Simulation summary

acid hydrolysis of the Si-O bond in Si(OH)3-OH by aqueous H3O⁺, with 6 extra explicit water molecules and 1 M etchant, via an associative route | LC-ωPBE-D3(BJ)/SMD//B3LYP-D4 (remark: this method missed its lab check; probably too high, as the hydronium must stay beside the bond) | Gibbs free energy barrier at 25 °C (largest rise from the reactants or any preceding minimum): 67.3 kJ/mol | log10 k (Eyring, per bond, k in s⁻¹, 25 °C, 1 M etchant): 1.0
In-O cleavage reaction in the wet etch of In silicate by aqueous HF2⁻ (model cluster In(OH)2(H2O)-OSi(OH)3), explicit solvation by 3 further H2O, 1 mol dm⁻³ etchant, mechanism in which the metal first coordinates the new ligand | PBE0-D3(BJ)/SMD//B3LYP-D4 (remark: this method missed its lab check; the metal has fewer neighbors than in many solids, so may react far more easily than its film; the metal may hold too few waters; ωB97M-V's barriers on metals are below measured ones; forms with a further bridge, which can be much lower, were left out) | Gibbs free energy barrier at 25 °C (largest rise from the reactants or any preceding minimum): 36.3 kJ/mol | log10 k (Eyring, per bond, k in s⁻¹, 25 °C, 1 M etchant): 6.4
B-O bond-breaking reaction in wet etching of borosilicate glass (modeled as a BF2-OSi(OH)3 cluster) by aqueous H2F3⁻, with 3 extra explicit water molecules and 1 M etchant, via an associative route | r2SCAN-D4/SMD//B3LYP-D4 (remark: this method missed its lab check) | effective activation Gibbs energy at 25 °C (maximum rise above the lowest preceding minimum, reactants and off-path minima included): 94.4 kJ/mol | log10 k (Eyring, per bond, k in s⁻¹, 25 °C, 1 M etchant): -3.7
aq. H2O2 oxidation of GeH(GeH3)(SiH3)-SiH3 (Ge-Si bond, SiGe cluster model), 3 further explicit waters, etchant at 1 mol/L, a second alternative to the lowest path found, one-step oxidation | PBE0-D3(BJ)/SMD//B3LYP-D4 (remark: this method missed its lab check; ωB97M-V's barriers for Ge and SiGe are far above those from measured etch rates) | Gibbs free energy barrier at 25 °C (largest rise from the reactants or any preceding minimum): 119.6 kJ/mol
aqueous cleavage of the Ga-O bond of Ga(OH)2(H2O)-OIn(OH)2(H2O) (a cluster model of an oxide of In, Ga, Zn or Sn, such as IGZO or ITO) by F⁻, explicit solvation by 3 further H2O, 1 mol dm⁻³ etchant, mechanism in which the metal first coordinates the new ligand | ωB97M-V/SMD//B3LYP-D4 (remark: this method missed its lab check; the metal has fewer neighbors than in many solids, so may react far more easily than its film; the metal may hold too few waters; ωB97M-V's barriers on metals are below measured ones; forms with a further bridge, which can be much lower, were left out) | Gibbs free energy barrier at 25 °C (largest rise from the reactants or any preceding minimum): 26.1 kJ/mol
the aqueous cleavage of the Si-O bond of SiF3-OSiH3 (a cluster model of SiO2) by F⁻, 1 further explicit water, etchant at 1 mol/L, an alternative to the lowest path found, associative path | ωB97M-V/C-PCM//B3LYP-D4 (remark: this method missed its lab check; rough, as a constrained structure stands in for a saddle; with so few waters the barrier may be far off) | Gibbs free energy barrier at 25 °C (largest rise from the reactants or any preceding minimum): 85.7 kJ/mol
reaction of the MoO3 model cluster MoO2(OH)-OMoO2OH with two molecules of HF in water that breaks the Mo–O bond, microsolvated by 3 additional H2O, c(preassociated etchant) = 1 mol/L, entering ligand first adds to the metal center | ωB97M-V/SMD//B3LYP-D4 (remark: this method missed its lab check; a lower path may exist; the metal has fewer neighbors than in many solids, so may react far more easily than its film; the metal may hold too few waters; ωB97M-V's barriers on metals are below measured ones; forms with a further bridge, which can be much lower, were left out) | Gibbs free energy barrier at 25 °C (largest rise from the reactants or any preceding minimum): 21.6 kJ/mol | log10(k_Eyring/s⁻¹) per bond at 25 °C with 1 mol/L pre-associated etchant: 9.0
NH3-assisted hydrolysis of the Si–Si bond in the silicon cluster model SiH(SiH3)F-SiH3 in aqueous solution, with 3 extra explicit water molecules and 1 M etchant, via an associative route | DLPNO-CCSD(T)/CBS//B3LYP-D4 plus ωB97M-V/SMD solvation (remark: this method missed its lab check) | Gibbs free energy barrier at 25 °C (largest rise from the reactants or any preceding minimum): 59.6 kJ/mol | log10 k (Eyring, per bond, k in s⁻¹, 25 °C, 1 M etchant): 2.3
aqueous-phase Mo–O bond scission via O-attack of NH2OH on the MoO3 model cluster MoO2(OH)-OMoO2OH, explicit solvation by 3 further H2O, 1 mol dm⁻³ etchant, mechanism in which the metal first coordinates the new ligand | ωB97M-V/SMD//B3LYP-D4 (remark: this method missed its lab check; the metal has fewer neighbors than in many solids, so may react far more easily than its film; the metal may hold too few waters; ωB97M-V's barriers on metals are below measured ones; forms with a further bridge, which can be much lower, were left out) | Gibbs free energy barrier at 25 °C (largest rise from the reactants or any preceding minimum): 35.3 kJ/mol | log10 k (Eyring, per bond, k in s⁻¹, 25 °C, 1 M etchant): 6.6
the aqueous cleavage of the Ge-Ge bond of Ge(OH)F2-GeH3 (a cluster model of germanium) by HF, 3 further explicit waters, etchant at 1 mol/L, an alternative to the lowest path found, associative path | PBE0-D3(BJ)/SMD//B3LYP-D4 (remark: this method missed its lab check; ωB97M-V's barriers for Ge and SiGe are far above those from measured etch rates) | Gibbs free energy barrier at 25 °C (largest rise from the reactants or any preceding minimum): 200.8 kJ/mol
reaction in which HOCl oxidizes the Si-Si bond of the silicon model cluster Si(SiH3)(OH)2-SiH3 in water, pathway other than the lowest located, oxidation via two or more elementary steps, 3 additional waters treated explicitly, 1 molar etchant | LC-ωPBE-D3(BJ)/SMD//B3LYP-D4 (remark: this method missed its lab check; only the oxidant's O transfer was searched, and its Cl transfer may be much faster) | Gibbs free energy barrier at 25 °C (largest rise from the reactants or any preceding minimum): 102.6 kJ/mol
OH⁻-mediated Ge–Si bond scission in the SiGe model cluster Ge(SiH3)(OH)F-SiH3 in water, with 3 extra explicit water molecules and 1 M etchant, via an associative route | ωB97M-V/SMD//B3LYP-D4 (remark: this method missed its lab check; ωB97M-V's barriers for Ge and SiGe are far above those from measured etch rates) | Gibbs free energy barrier at 25 °C (largest rise from the reactants or any preceding minimum): 88.7 kJ/mol | log10 k (Eyring, per bond, k in s⁻¹, 25 °C, 1 M etchant): -2.7 | dilute-limit log k at 25 °C (k = second-order Eyring rate constant per bond in M⁻¹ s⁻¹): 0.2
Si–N bond cleavage in Si(CH3)2(NH2)-NHSiH3 (SiCN cluster model) by HF2⁻ and NH4⁺ in aqueous solution, 3 extra explicit H2O, [preassociated etchant] = 1 M, associative mechanism | r2SCAN-D4/SMD//B3LYP-D4 (remark: this method missed its lab check; probably overstates the barrier, as another protonated group would leave first; ωB97M-V's Si-N barriers are far below those from measured etch rates) | Gibbs free energy barrier at 25 °C (largest rise from the reactants or any preceding minimum): 34.7 kJ/mol | log10(k_Eyring/s⁻¹) per bond at 25 °C with 1 mol/L pre-associated etchant: 6.7
aq. H2O2 oxidation of Ga(OH)2(H2O)-AsH2 (Ga-As bond, GaAs cluster model), 1 further explicit water, etchant at 1 mol/L, a third alternative to the lowest path found, one-step oxidation | r2SCAN-D4/SMD//B3LYP-D4 (remark: this method missed its lab check; a closed shell was kept, though an open one is lower; the metal has fewer neighbors than in many solids, so may react far more easily than its film; the metal may hold too few waters; ωB97M-V's barriers on metals are below measured ones) | Gibbs free energy barrier at 25 °C (largest rise from the reactants or any preceding minimum): 65.6 kJ/mol
the aqueous cleavage of the Ge-Si bond of GeH(SiH3)(OH)-SiH3 (a cluster model of SiGe) by F⁻ with NH4⁺, 3 further explicit waters, etchant at 1 mol/L, its parts already together, direct path with no adduct | LC-ωPBE-D3(BJ)/SMD//B3LYP-D4 (remark: this method missed its lab check; rough, as its top isn't a saddle; ωB97M-V's barriers for Ge and SiGe are far above those from measured etch rates) | Gibbs free energy barrier at 25 °C (largest rise from the reactants or any preceding minimum): 151.1 kJ/mol | log10(k_Eyring/s⁻¹) per bond at 25 °C with 1 mol/L pre-associated etchant: -13.7
hydrolysis of the Si–O bond of Si(OH)3-OH in aqueous solution, no added explicit waters, c(etchant) = 1 mol dm⁻³, via an associative pathway | LC-ωPBE-D3(BJ)/SMD//B3LYP-D4 (remark: this method missed its lab check) | Gibbs free energy barrier at 25 °C (largest rise from the reactants or any preceding minimum): 138.9 kJ/mol | base-10 logarithm of the per-bond Eyring rate (s⁻¹) in neat water at 25 °C: -11.5